Simulation summary

At the LAK on r2SCAN geometries level, an O atom (bonded to 1 Ga and 3 Zn; 3.86 Å from the defect) at an O vacancy holding two H (charge 0; as two H on metals; the missing O was bonded to 1 Ga and 3 Zn; nearest metals Zn at 1.6 Å, Ga at 2.0 Å, Zn at 2.2 Å, Zn at 2.3 Å and Ga at 3.3 Å) in Ga-Zn-O in the amorphous phase (Ga:Zn at. ratio 1:5) (remark: such values missed their lab check; a learned potential made the glass; the sign means little, as η is near 1) shows a nuclear quadrupole coupling constant C_Q of ¹⁷O of -2.34 MHz.
According to r2SCAN with semicore states, an O atom (bonded to 1 In and 2 Ga at 1.80 to 2.17 Å) in a-In–Ga–Zn–O with cation ratio In:Ga:Zn = 3:2:1 (pristine, quenched model 7) (remark: such values missed their lab check; a learned potential made the glass) has a nuclear quadrupole coupling constant C_Q of ¹⁷O of 4.28 MHz.
According to HSE06 on r2SCAN geometries, an O atom (bonded to 3 In; 3.42 Å from the defect) at an O vacancy holding two H (charge 0; as two H on metals; the missing O was bonded to 3 In; nearest metals In at 1.8 Å, In at 2.2 Å, In at 2.3 Å, In at 3.1 Å and In at 3.3 Å) in amorphous In-Zn oxide (In:Zn = 5:1) (remark: such values missed their lab check; a learned potential made the glass; includes a lasting rearrangement of the glass) has a nuclear quadrupole coupling constant C_Q of ¹⁷O of 5.33 MHz.
According to r2SCAN meta-GGA, an O atom (bonded to 2 Ga and 1 Zn; 3.78 Å from the defect) at an O vacancy (charge +2; the missing O was bonded to 2 Ga and 1 Zn; nearest metals Ga at 2.0 Å, Zn at 2.5 Å, Zn at 3.1 Å, Ga at 3.2 Å and Zn at 3.4 Å) in a-In–Ga–Zn–O with cation ratio In:Ga:Zn = 1:3:6 (remark: such values missed their lab check; a learned potential made the glass; includes a lasting rearrangement of the glass) has a nuclear quadrupole coupling constant C_Q of ¹⁷O of 3.48 MHz and a quadrupolar asymmetry parameter ηQ of 0.69.
According to LAK on r2SCAN geometries, an O atom (neighbours In at 2.06 Å (which has 4 O), In at 2.10 Å (5 O), In at 2.21 Å (6 O); 2.65 Å from the defect) at an O vacancy (charge +2; the missing O was bonded to 3 In; nearest metals In at 2.1 Å, In at 2.2 Å, In at 2.5 Å, In at 3.4 Å and In at 3.8 Å) in amorphous In2O3 (remark: such values missed their lab check; a learned potential made the glass) has a nuclear quadrupole coupling constant C_Q of ¹⁷O of 5.58 MHz and a quadrupolar asymmetry parameter ηQ of 0.31.
At the r2SCAN with semicore states level, an O atom (bonded to 2 In and 1 Zn at 1.91 to 2.08 Å) in a-In–Ga–Zn–O with cation ratio In:Ga:Zn = 2:1:2 (pristine, quenched model 5) (remark: such values missed their lab check; a learned potential made the glass) shows a nuclear quadrupole coupling constant C_Q of ¹⁷O of 4.80 MHz.
According to HSE06 on r2SCAN geometries, an O atom (bonded to 4 In; 2.27 Å from the defect) at an O vacancy (charge +2; the missing O was bonded to 3 In and 1 Ga; nearest metals In at 1.9 Å, In at 2.2 Å, Ga at 2.4 Å, In at 2.6 Å and In at 3.3 Å) in In-Ga-O in the amorphous phase (In:Ga at. ratio 3:1) (remark: such values missed their lab check; a learned potential made the glass) has a nuclear quadrupole coupling constant C_Q of ¹⁷O of 4.66 MHz.
At the LAK on r2SCAN geometries level, an O atom (bonded to 1 In and 2 Ga; 3.24 Å from the defect) at interstitial H (charge +1; as a hydroxyl; nearest metals Ga at 2.3 Å, Ga at 2.5 Å, In at 2.8 Å, Ga at 2.8 Å and In at 3.3 Å) in amorphous In-Ga oxide (In:Ga = 1:5) (remark: such values missed their lab check; a learned potential made the glass; includes a lasting rearrangement of the glass) shows a nuclear quadrupole coupling constant C_Q of ¹⁷O of 2.81 MHz.
According to HSE06 on r2SCAN geometries, an O atom (bonded to 4 In; 3.18 Å from the defect) at interstitial H (charge -1; as a hydroxyl; nearest metals Zn at 2.6 Å, In at 2.8 Å, Ga at 2.8 Å, In at 2.8 Å and Zn at 2.9 Å) in a-In–Ga–Zn–O with cation ratio In:Ga:Zn = 3:1:2 (remark: such values missed their lab check; a learned potential made the glass; it may ionize in a larger cell; metals trap two of the electrons, and in HSE06 such forms are almost never as stable as charge +1) has a nuclear quadrupole coupling constant C_Q of ¹⁷O of 3.66 MHz.
According to LAK on r2SCAN geometries, an O atom (bonded to 1 Ga and 3 Zn at 1.82 to 2.07 Å) in amorphous In-Ga-Zn oxide (In:Ga:Zn = 1:1:2) (defect-free, quenched sample 7) (remark: such values missed their lab check; a learned potential made the glass) has a nuclear quadrupole coupling constant C_Q of ¹⁷O of -2.31 MHz.
According to r2SCAN meta-GGA, an O atom (bonded to 4 Zn; 1.57 Å from the defect) at interstitial H (charge +1; as a hydroxyl; nearest metals Zn at 2.2 Å, Zn at 2.3 Å, Zn at 2.4 Å, Zn at 2.5 Å and Zn at 2.6 Å) in amorphous In-Zn oxide (In:Zn = 1:5) (remark: such values missed their lab check; a learned potential made the glass) has a nuclear quadrupole coupling constant C_Q of ¹⁷O of 1.50 MHz and a quadrupolar asymmetry parameter ηQ of 0.44.
At the LAK on r2SCAN geometries level, an O atom (bonded to 3 In; 2.58 Å from the defect) at an O vacancy holding two H (charge 0; as two H on metals; the missing O was bonded to 4 In; nearest metals In at 1.9 Å, In at 2.1 Å, In at 2.4 Å, In at 2.6 Å and In at 3.4 Å) in amorphous In-Zn oxide (In:Zn = 2:1) (remark: such values missed their lab check; a learned potential made the glass) shows a nuclear quadrupole coupling constant C_Q of ¹⁷O of 4.05 MHz.
According to r2SCAN meta-GGA, an O atom (bonded to 1 In and 2 Ga; 3.15 Å from the defect) at an O vacancy holding one H (charge +1; as H on metal; the missing O was bonded to 1 In, 1 Ga and 1 Zn; nearest metals Zn at 2.0 Å, Ga at 2.0 Å, In at 2.9 Å, Ga at 3.1 Å and Ga at 3.2 Å) in a-In–Ga–Zn–O with cation ratio In:Ga:Zn = 1:2:1 (remark: such values missed their lab check; a learned potential made the glass) has a nuclear quadrupole coupling constant C_Q of ¹⁷O of 6.48 MHz and a quadrupolar asymmetry parameter ηQ of 0.13.
According to r2SCAN meta-GGA, an O atom (bonded to 3 In and 1 Zn; 3.64 Å from the defect) at an O vacancy with one H 2.8 Å away (charge -1; as H on metal; the missing O was bonded to 2 Ga and 2 Zn; the metals nearest to the vacant site are Ga at 1.5 Å, Ga at 1.6 Å, Zn at 2.5 Å, Zn at 2.8 Å and Ga at 3.6 Å) in low-density a-InGaZnO4 (ρ = 5.24 g/cm³) (remark: such values missed their lab check; a learned potential made the glass; metals trap two of the electrons, and in HSE06 such forms are almost never as stable as charge +1; the sign means little, as η is near 1) has a nuclear quadrupole coupling constant C_Q of ¹⁷O of 2.42 MHz and a quadrupolar asymmetry parameter ηQ of 0.96.
At the r2SCAN meta-GGA level, an O atom (bonded to 2 Ga and 1 Zn; 3.75 Å from the defect) at interstitial H (charge +1; as a hydroxyl; nearest metals Ga at 2.5 Å, Zn at 2.5 Å, Zn at 2.8 Å, Ga at 3.0 Å and Zn at 3.3 Å) in Ga-Zn-O in the amorphous phase (Ga:Zn at. ratio 1:2) (remark: such values missed their lab check; a learned potential made the glass; includes a lasting rearrangement of the glass) shows a nuclear quadrupole coupling constant C_Q of ¹⁷O of 5.65 MHz and a quadrupolar asymmetry parameter ηQ of 0.28.
At the LAK on r2SCAN geometries level, an O atom (bonded to 2 In and 1 Ga; 3.40 Å from the defect) at an O vacancy holding one H (charge +1; as H on metal; the missing O was bonded to 2 In, 1 Ga and 1 Zn; nearest metals Ga at 1.6 Å, Zn at 2.1 Å, In at 2.4 Å, In at 2.5 Å and Ga at 3.2 Å) in a-In–Ga–Zn–O with cation ratio In:Ga:Zn = 4:1:1 (remark: such values missed their lab check; a learned potential made the glass) shows a nuclear quadrupole coupling constant C_Q of ¹⁷O of 5.26 MHz.
According to r2SCAN meta-GGA, an O atom (neighbours Ga at 1.87 Å (which has 4 O), Ga at 1.88 Å (2 O), Zn at 1.93 Å (4 O); 2.73 Å from the defect) at an O vacancy holding one H (charge -1; as H on metal; the missing O was bonded to 2 Ga and 2 Zn; nearest metals Ga at 1.1 Å, Ga at 1.7 Å, Zn at 2.3 Å, Zn at 2.4 Å and Zn at 3.5 Å) in amorphous Ga-Zn oxide (Ga:Zn = 1:1) (remark: such values missed their lab check; a learned potential made the glass; metals trap two of the electrons) has a nuclear quadrupole coupling constant C_Q of ¹⁷O of 5.79 MHz and a quadrupolar asymmetry parameter ηQ of 0.58.
According to HSE06 on r2SCAN geometries, an O atom (bonded to 4 Zn; 3.31 Å from the defect) at interstitial H (charge -1; as H on metal; nearest metals Zn at 1.7 Å, Zn at 1.7 Å, Zn at 2.6 Å, Zn at 2.7 Å and Zn at 2.9 Å) in In-Zn-O in the amorphous phase (In:Zn at. ratio 1:2) (remark: such values missed their lab check; a learned potential made the glass; usually not the lowest form at this charge; includes a lasting rearrangement of the glass; the sign means little, as η is near 1) has a nuclear quadrupole coupling constant C_Q of ¹⁷O of 2.31 MHz.
According to LAK on r2SCAN geometries, an O atom (bonded to 4 In; 2.68 Å from the defect) at an O vacancy with one H 2.7 Å away (charge -1; as H on metal; the missing O was bonded to 4 In; the metals nearest to the vacant site are In at 1.9 Å, In at 2.3 Å, In at 2.6 Å, In at 2.7 Å and In at 2.8 Å) in a-In–Ga–Zn–O with cation ratio In:Ga:Zn = 3:1:1 (remark: such values missed their lab check; a learned potential made the glass; it may ionize in a larger cell; metals trap two of the electrons, and in HSE06 such forms are almost never as stable as charge +1) has a nuclear quadrupole coupling constant C_Q of ¹⁷O of 2.94 MHz.
According to LAK on r2SCAN geometries, an O atom (bonded to 3 Ga at 1.79 to 1.95 Å) in a-In–Ga–Zn–O with cation ratio In:Ga:Zn = 1:4:1 (pristine, quenched model 4) (remark: such values missed their lab check; a learned potential made the glass) has a nuclear quadrupole coupling constant C_Q of ¹⁷O of 4.83 MHz.
At the LAK on r2SCAN geometries level, an O atom (bonded to 2 In and 2 Zn; 2.98 Å from the defect) at interstitial H (charge -1; as H on metal; nearest metals Zn at 1.7 Å, Zn at 1.7 Å, Zn at 2.5 Å, Zn at 2.7 Å and In at 3.0 Å) in amorphous In-Ga-Zn oxide (In:Ga:Zn = 2:1:3) (remark: such values missed their lab check; a learned potential made the glass; usually not the lowest form at this charge; includes a lasting rearrangement of the glass) shows a nuclear quadrupole coupling constant C_Q of ¹⁷O of 2.31 MHz.
At the r2SCAN meta-GGA level, an O atom (bonded to 3 In and 1 Ga; 2.95 Å from the defect) at an O vacancy holding one H (charge +1; as H on metal; the missing O was bonded to 1 In and 2 Ga; nearest metals Ga at 1.9 Å, Ga at 2.5 Å, In at 2.6 Å, In at 2.9 Å and Ga at 3.6 Å) in In-Ga-O in the amorphous phase (In:Ga at. ratio 2:1) (remark: such values missed their lab check; a learned potential made the glass) shows a nuclear quadrupole coupling constant C_Q of ¹⁷O of 3.82 MHz and a quadrupolar asymmetry parameter ηQ of 0.69.
According to LAK on r2SCAN geometries, an O atom (bonded to 3 Ga; 3.28 Å from the defect) at interstitial H (charge -1; as a hydroxyl; nearest metals Zn at 2.4 Å, Ga at 2.4 Å, Ga at 2.4 Å, Zn at 2.5 Å and Ga at 2.6 Å) in Ga-Zn-O in the amorphous phase (Ga:Zn at. ratio 2:1) (remark: such values missed their lab check; a learned potential made the glass; metals trap two of the electrons; includes a lasting rearrangement of the glass) has a nuclear quadrupole coupling constant C_Q of ¹⁷O of 5.17 MHz.
At the LAK on r2SCAN geometries level, an O atom (bonded to 3 In; 3.11 Å from the defect) at an O vacancy holding one H (charge -1; as H on metal; the missing O was bonded to 4 In; nearest metals In at 2.0 Å, In at 2.0 Å, In at 2.5 Å, In at 2.5 Å and Zn at 3.4 Å) in amorphous In-Ga-Zn oxide (In:Ga:Zn = 10:1:1) (remark: such values missed their lab check; a learned potential made the glass; it may ionize in a larger cell; metals trap two of the electrons, and in HSE06 such forms are almost never as stable as charge +1) shows a nuclear quadrupole coupling constant C_Q of ¹⁷O of 3.59 MHz.